Calculated properties

| Compound | Space group | Functional | Result |
|---|---|---|---|
| Ba2PdZn7 | P-4m2, #115 | DFT-r2SCAN | states at the Fermi level per eV per atom of its element (Ba 5d) 1.00; states at the Fermi level per eV per atom of its element (Pd 4d) 0.15; states at the Fermi level per eV per atom of its element (Zn 3d) 0.006 |
| Au3ZrTe4 | P-43m, #215 | r2SCAN+rVV10 | states at the Fermi level per eV per atom of its element (Au 5d) 0.27; states at the Fermi level per eV per atom of its element (Zr 4d) 0.62; states at the Fermi level per eV per atom of its element (Te 5s) 0.005; states at the Fermi level per eV per atom of its element (Te 5p) 0.57 |
| Zr6CoNi | Amm2, #38 | DFT-r2SCAN | states at the Fermi level per eV per atom of its element (Zr 4d) 0.93; states at the Fermi level per eV per atom of its element (Co 3d) 0.49; states at the Fermi level per eV per atom of its element (Ni 3d) 0.34 |
| Nb6CP2 | P21/c, #14 | DFT-r2SCAN | states at the Fermi level per eV per atom of its element (Nb 4d) 0.69; states at the Fermi level per eV per atom of its element (C 2p) 0.10; states at the Fermi level per eV per atom of its element (P 3p) 0.064 |